Simulation summary

Formula & Case & Theory & Remark & Bond length Cu-H [Å] & Shortest bond length Cu-Cu [Å] & Longest bond length Cu-Cu [Å] \\
\hline
clean Cu(111) & surface Cu atom (bonded to H and 9 Cu; level with the adsorbate-free surface's top heavy atom; one of 3 alike) beside reacted SiH3(OH) (split into H3OSi (on Cu) and H (on Cu)), coverage 1.14 per nm² & r²SCAN+rVV10 & other products may be lower & 1.73 & 2.50 & 2.56 \\